At the DFT (r2SCAN) level, YSc₂AuC (yttrium scandium gold carbide) (#123) shows a reflectance (450 nm) of 47 %, a reflectance (550 nm) of 41 %, a reflectance (633 nm) of 43 % and a reflectance (650 nm) of 43 %.
According to DFT (r2SCAN), LaNi3Ga (Imma) has a reflectance (450 nm) of 52 %, a reflectance (550 nm) of 60 %, a reflectance (633 nm) of 64 % and a reflectance (650 nm) of 65 %.
At the DFT (r2SCAN) level, the Ca-Zn-Ga compound Ca₂Zn₃Ga₂ (#12) shows a reflectance (450 nm) of 60 %, a reflectance (550 nm) of 64 %, a reflectance (633 nm) of 65 % and a reflectance (650 nm) of 65 %.
According to DFT (r2SCAN), Ba2Ga5Ge3 (P-4m2) has a reflectance (450 nm) of 61 %, a reflectance (550 nm) of 60 %, a reflectance (633 nm) of 59 % and a reflectance (650 nm) of 59 %.
According to DFT (r2SCAN), the Mn-Ru compound Mn₃Ru (#63) has a reflectance (450 nm) of 54 %, a reflectance (550 nm) of 55 %, a reflectance (633 nm) of 54 % and a reflectance (650 nm) of 54 %.
According to DFT (r2SCAN), Pd6AuZn (P4/mmm) has a reflectance (450 nm) of 61 %, a reflectance (550 nm) of 63 %, a reflectance (633 nm) of 65 % and a reflectance (650 nm) of 66 %.
At the DFT (r2SCAN) level, the Y-Pd-Ag-Al compound Y₂Pd₃AgAl₄ (#115) shows a reflectance (450 nm) of 47 %, a reflectance (550 nm) of 59 %, a reflectance (633 nm) of 71 % and a reflectance (650 nm) of 73 %.
According to DFT (r2SCAN), Rh₅Ga₄Ge (rhodium gallium germanide) (#123) has a reflectance (450 nm) of 48 %, a reflectance (550 nm) of 48 %, a reflectance (633 nm) of 48 % and a reflectance (650 nm) of 48 %.
According to DFT (r2SCAN), La2PdZn3Al4 (P-4m2) has a reflectance (450 nm) of 54 %, a reflectance (550 nm) of 57 %, a reflectance (633 nm) of 58 % and a reflectance (650 nm) of 57 %.
At the DFT (r2SCAN) level, Nb₆InSi (niobium indium silicide) (#200) shows a reflectance (450 nm) of 53 %, a reflectance (550 nm) of 56 %, a reflectance (633 nm) of 56 % and a reflectance (650 nm) of 55 %.
At the DFT (r2SCAN) level, the Pt-Cu compound Pt₄Cu₃ (#146) shows a reflectance (450 nm) of 63 %, a reflectance (550 nm) of 68 %, a reflectance (633 nm) of 71 % and a reflectance (650 nm) of 71 %.
At the DFT (r2SCAN) level, the Hf-Zn-Ga compound HfZn₂Ga₅ (#12) shows a reflectance (450 nm) of 68 %, a reflectance (550 nm) of 66 %, a reflectance (633 nm) of 66 % and a reflectance (650 nm) of 67 %.